low-density non-crystalline SiO2, reaction Si-O + HF → Si-F + H-O of one molecule with one Si-O bond, at one 1.61 Å bond picked for a low transition state, with the attacked Si bonded to 4 O, and the leaving O to 2 Si at an angle of 125° to the bond, before the molecule comes | r2SCAN+rVV10 (remark: the glass is a bond-switching model) | Bader charge of the attacked Si: 3.26 e | Bader charge of the leaving O: -1.62 e
gaseous InCl(OMe), name: chloro(methoxo)indium | ωB97X-D3(BJ) | zero-point energy: 1.143 eV | lowest harmonic wavenumber: 54 cm-1 | highest harmonic wavenumber: 3096 cm-1
Cd + Ba system (two neutral atoms in free space), lowest electronic state found, classical scattering by the repulsive part of the potential, Cd striking Ba at rest, by laboratory energy | scalar-relativistic r2SCAN (remark: not checked against measurements) | nuclear stopping cross section (at 182 eV): 510 eV Å² | nuclear stopping cross section (at 546 eV): 978 eV Å² | nuclear stopping cross section (at 1819 eV): 1870 eV Å² | nuclear stopping cross section (at 5456 eV): 3010 eV Å²
gas-phase dissociation SiMeBr2⁻ → SiBr2⁻ + CH3 | ωB97M-V//ωB97X-D3(BJ) (remark: not checked against measurements) | dissociation energy at 0 K: 3.09 eV
gallium phosphide, Cu-on-Ga substitution | DD-RSH-CAM (remark: may be too deep; this method missed its lab check on levels) | emission width at 300 K (hole capture at charge -2): 0.27 eV
pentatungsten trisilicide [No. 140], jump of one matrix silicon atom into an adjacent vacant silicon site, 3.79 Å jump with fractional vector 0.33, -0.17, -0.25, from the 4a Si site to the 8h Si site | RPBE (remark: not checked against measurements) | energy barrier: 4.54 eV | energy barrier of the reverse jump: 5.29 eV
K_Li defect at the (11-20) 180° domain wall in R3c LiNbO3, the Y wall, charge 0, defect at (0.25, 0.25, 0.25) of the non-polar parent's rhombohedral cell, one defect per 82 Å² of wall | r2SCAN on r2SCAN+rVV10 geometries (remark: not checked against measurements) | binding energy to the wall (positive if they attract): 0.110 eV | size of its energy difference between the two domains: 0.001 eV
the gas-phase dissociative electron attachment e⁻ + GaH3(PMe3) → GaH2(PMe3) + H⁻ | B2GP-PLYP-D3(BJ)//ωB97X-D3(BJ) (remark: not checked against measurements) | thermochemical threshold energy at 0 K: 2.87 eV
CH3O* → CH3* + O* on Pt(111) | harmonic transition-state theory on optB88-vdW//rev-vdW-DF2 (remark: the same calculation in rev-vdW-DF2 missed its lab check on barriers) | log10 of the forward rate constant in s⁻¹ (200 °C): -1.2 | log10 of the forward rate constant in s⁻¹ (300 °C): 1.3 | log10 of the forward rate constant in s⁻¹ (400 °C): 3.1 | log10 of the backward rate constant in s⁻¹ (300 °C, per site at unit coverages): -2.3
bond-breaking step that turns adsorbed CH2CHC into adsorbed CHCHC plus hydrogen adatom on Al/Sc-terminated Al3Sc(111) | RPBE//rev-vdW-DF2 (remark: not checked against measurements) | reaction energy (each species adsorbed separately): -0.08 eV
amorphous InGaZnO4, O atom (bonded to 2 In and 1 Ga; to 2 In and 2 Ga without the defect; 2.08 Å from the defect) at interstitial H (charge -1; as a hydroxyl; nearest metals Ga at 2.5 Å, Ga at 2.7 Å, In at 2.7 Å, Zn at 2.7 Å and Ga at 2.8 Å) | r2SCAN (remark: not checked against measurements; a learned potential made the glass; it may ionize in a larger cell; metals trap two of the electrons, and in HSE06 such forms are almost never as stable as charge +1; includes a lasting rearrangement of the glass; without the cell's charged background, about 0.2 eV higher per unit of positive charge; with the core hole its sign may differ) | initial-state O 1s binding-energy shift (relative to its element's mean in the defect-free film): 0.04 eV | initial-state O 1s binding-energy shift (relative to the same atom without the defect): -0.58 eV
am-Ga2O3, O atom (neighbours Ga at 1.97 Å (which has 4 O), Ga at 2.00 Å (5 O), Ga at 2.03 Å (5 O), Ga at 2.24 Å (5 O)), defect-free, quenched sample 2, 1 eV broadening, energy scale calibrated to ZnO's measured peak | LAK with a full core hole on r2SCAN geometries (remark: such values missed their lab check; a learned potential made the glass) | onset of the O K-edge absorption (where the cross-section reaches 0.25 Mb): 532.61 eV | centroid of the O K-edge absorption (over 528 to 548 eV): 538.68 eV | peak energy of the O K-edge absorption (1st of 4 peaks): 533.9 eV | peak energy of the O K-edge absorption (2nd of 4 peaks): 536.0 eV | peak energy of the O K-edge absorption (3rd of 4 peaks): 538.4 eV | peak energy of the O K-edge absorption (4th of 4 peaks): 541.0 eV
corundum (alumina), Ru-on-Al substitution, net spin 1 μB at charge 0 and 0 μB at charge -1 | DD-r2SCAN (remark: such values missed their lab check) | relaxation energy (charge 0, from the geometry of charge -1): 1.14 eV | Huang Rhys factor (charge 0, from the geometry of charge -1): 13 | effective phonon energy (charge 0, along the 0/-1 configuration coordinate): 78 meV | relaxation energy (charge -1, from the geometry of charge 0): 1.12 eV | Huang Rhys factor (charge -1, from the geometry of charge 0): 13 | effective phonon energy (charge -1, along the 0/-1 configuration coordinate): 76 meV
amorphous Si2N2O substrate exposing 1.7 NH2, 3.4 OH and 3.4 NH sites per square nanometer, reaction O-H* + SiMe3(NMe2) → O-SiMe3* + HNMe2 (SiMe3(NMe2) = (dimethylamino)trimethylsilane), 1.18 nm² cell | r2SCAN+rVV10 (remark: not checked against measurements; its edge-sharing tetrahedra may be unusually reactive; one patch of a glass that a learned potential made; the slab has a lower form) | reaction energy (from the separated reactants to the adsorbed products): -1.32 eV | reaction energy (from the separated reactants to the separated products): -0.96 eV | desorption energy of the gaseous product: 0.36 eV
amorphous indium zinc oxide with an atomic In:Zn ratio of 2:1, In atom (bonded to 5 O; 3.38 Å from the defect) at an O vacancy (charge +2; the missing O was bonded to 3 In and 1 Zn; nearest metals Zn at 1.9 Å, In at 2.1 Å, In at 2.4 Å, In at 2.9 Å and In at 3.3 Å) | r2SCAN (remark: not checked against measurements; a learned potential made the glass; includes a lasting rearrangement of the glass; without the cell's charged background, about 0.2 eV higher per unit of positive charge; with the core hole its sign may differ) | initial-state In 1s binding-energy shift (relative to its element's mean in the defect-free film): 0.16 eV | initial-state In 1s binding-energy shift (relative to the same atom without the defect): 0.27 eV
Si-N cleavage reaction in the SiN_x wet etch by aqueous HCl (model cluster Si(OH)3-N(SiH3)2), 3 further explicit waters, etchant at 1 mol/L, its parts already together, an alternative to the lowest path found, associative path | r2SCAN-D4/SMD//B3LYP-D4 (remark: this method missed its lab check; ωB97M-V's Si-N barriers are far below those from measured etch rates) | Gibbs energy barrier at 25 °C (largest rise from the reactants or any minimum reached first): 66.2 kJ/mol
reaction Rh(hfac)(CO)2* → Rh(hfac)(CO)* + CO* on Rh(111), hfac: hexafluoroacetylacetonate | harmonic transition-state theory on optB88-vdW//rev-vdW-DF2 (remark: the same calculation in rev-vdW-DF2 missed its lab check on barriers) | log10 of the forward rate constant in s⁻¹ (200 °C): 9.5 | log10 of the forward rate constant in s⁻¹ (300 °C): 10.2 | log10 of the forward rate constant in s⁻¹ (400 °C): 10.7 | log10 of the backward rate constant in s⁻¹ (300 °C, per site at unit coverages): 10.6 | log10 of the reaction probability per collision from the gas (300 °C): 0.0
aqueous-phase ligand exchange [Co(H2O)6]²⁺ + C2H2N3⁻ → [Co(C2H2N3)(H2O)5]⁺ + H2O, ligand, in any protonation state: 1,2,3-triazole | ωB97M-V/C-PCM//B3LYP-D4 with no outer waters (remark: the same calculation in ωB97M-V/SMD missed its lab check) | log10 of the binding constant at 25 °C: 11.4
free-standing (101) slab of tetragonal (P42/nmc) Hf0.5Zr0.5O2 with 5 cation layers, indexed on a 3.6 × 3.6 × 5.2 Å cell, Hf and Zr in alternate planes, with 1 HCl taken up on each face per 45 Å² cell | PBEsol on r2SCAN+rVV10 geometries (remark: not checked against measurements; sensitive to the arrangement of H) | magnitude of the difference between its faces' vacuum levels: 0.02 eV
initially clean Cu(111) after adsorption of 1.5 S atoms per nm², reaction S(g) → S(surface), 0.66 nm² cell | r2SCAN+rVV10 (remark: this method missed its lab check) | mean reaction energy (from zero up to this coverage): -4.72 eV
AlSc [No. 221], disorder due to antisite defects, long-range order parameter 0.75, where 1 is ordered and 0 random | PBEsol | density: 3.12 g/cm³ | volume change from the perfect crystal with as many sites (uncertain by 0.5 points or more): 1.8 %
near-interface oxygen vacancy in a-SiO2/a-InGaZnO4, structural model 2, 1.3 Å into the amorphous InGaZnO4 from interface 2, total charge 0, reaction: the O vacancy + H2 → 2 H on its cations | r2SCAN + transition-state theory with a kT/h prefactor (remark: one path at one site in one model; an end point may not be fully relaxed; more than one step, with one saddle converged; not checked against measurements) | log10 of the zero-point-corrected reverse rate per second (at 125 °C): -3.7 | log10 of the zero-point-corrected reverse rate per second (at 400 °C): 3.3
clean AlN(000-1)-2×2 with Al adatoms, reaction NH3(g) → NH2* + H* (dissociative adsorption; NH2 goes to the Al adatom and H to the N rest atom) at an adatom and the nearest rest atom (bare Al and bare N), 1.00 nm² cell | rev-vdW-DF2//r2SCAN+rVV10 (remark: not checked against measurements) | adsorption energy before reaction (negative if bound): -1.71 eV | reaction energy (from the separated reactants to the product): -2.95 eV
β-Si3N4 (0001) surface with NH2 and NH densities of 6.0 and 6.0 nm⁻², respectively, reaction N-Zr(NMe2)3* + NH3 → N-Zr(NH2)(NMe2)2* + HNMe2 (co-reactant's ligand exchange; following N-H* + Zr(NMe2)4 → N-Zr(NMe2)3* + HNMe2; the grafted Zr is bonded to one NH and one NH2 of the surface), 1.50 nm² cell | rev-vdW-DF2//r2SCAN+rVV10 (remark: not checked against measurements) | adsorption energy before reaction (negative if bound): -0.63 eV | reaction energy (from the separated reactants to the separated products): 0.15 eV | reaction energy (from the separated reactants to the separated products, at the best site found): -0.03 eV | reaction energy (from the separated reactants to the adsorbed products, before desorption): -0.37 eV | desorption energy of the gaseous product: 0.52 eV